Simulation summary

1. γ-InSe (R3m) with N on 6.25% of the Se sites (1.1×10²¹ cm⁻³), bulk layered crystal, periodic array of neutral dopants, site beside 3 In (in its layer's upper half, along z), at the undoped r2SCAN+rVV10 lattice, site symmetry 3m, no spin-orbit coupling: TASK on r²SCAN+rVV10 geometries (remark: not checked against measurements; another form is close in energy, and other methods may prefer it; its carriers are neither clearly free nor bound; the valence band edge is ill-defined) computed centre of gravity of the minority-spin impurity band in the band gap above the top of the valence band 0.24 eV, computed onset of the impurity band in the gap (minority spin, VBM set to zero) 0.09 eV, computed upper edge of the minority-spin impurity band in the gap, measured from the valence band maximum 0.37 eV, percentage occupancy of the spin-down (minority) impurity band in the gap 0.0 %, degree of localisation on N of the minority-spin impurity band in the gap 42 %, projection of the spin-down (minority) in-gap impurity band onto the atoms adjacent to N 10 %
2. InAlP₂ (P-4m2) with a substitutional Ge concentration of 3.4×10²⁰/cm³ (3.12% of In lattice sites), non-SOC calculation, ordered alloy host at its undoped r2SCAN lattice constants, periodic neutral impurity array: TASK on r²SCAN geometries (remark: not checked against measurements) computed centre of gravity of the minority-spin impurity band in the band gap above the top of the valence band 2.25 eV, computed onset of the impurity band in the gap (minority spin, VBM set to zero) 1.98 eV, computed upper edge of the minority-spin impurity band in the gap, measured from the valence band maximum 2.36 eV, percentage occupancy of the spin-down (minority) impurity band in the gap 3 %, degree of localisation on Ge of the minority-spin impurity band in the gap 27 %, projection of the spin-down (minority) in-gap impurity band onto the atoms adjacent to Ge 40 %
3. R3m InGaZnO₄ with 11.1% of the Ga atoms replaced by Te (1.4×10²¹ cm⁻³), layered Ga/Zn ordering, periodically repeated neutral impurities of C_s symmetry, r2SCAN lattice of the pure host crystal, spin-orbit coupling not included: LAK on r²SCAN geometries (remark: not checked against measurements; another form is close in energy, and other methods may prefer it) computed centre of gravity of the minority-spin impurity band in the band gap above the top of the valence band 0.62 eV, computed onset of the impurity band in the gap (minority spin, VBM set to zero) 0.33 eV, computed upper edge of the minority-spin impurity band in the gap, measured from the valence band maximum 0.68 eV, percentage occupancy of the spin-down (minority) impurity band in the gap 100 %, degree of localisation on Te of the minority-spin impurity band in the gap 25 %, projection of the spin-down (minority) in-gap impurity band onto the atoms adjacent to Te 54 %
4. monoclinic β polymorph of Ga₂O₃ (C2/m) with Ga-site Pb doping (site fraction 8.33%, dopant density 3.2×10²¹/cm³), uncharged dopants in a regular array, each next to 6 oxygen atoms, r2SCAN lattice as before doping, mirror-only site symmetry, SOC ignored: TASK on r²SCAN geometries (remark: not checked against measurements; its carriers are neither clearly free nor bound) computed centre of gravity of the minority-spin impurity band in the band gap above the top of the valence band 3.23 eV, computed onset of the impurity band in the gap (minority spin, VBM set to zero) 2.61 eV, computed upper edge of the minority-spin impurity band in the gap, measured from the valence band maximum 3.43 eV, percentage occupancy of the spin-down (minority) impurity band in the gap 1 %, degree of localisation on Pb of the minority-spin impurity band in the gap 40 %, projection of the spin-down (minority) in-gap impurity band onto the atoms adjacent to Pb 49 %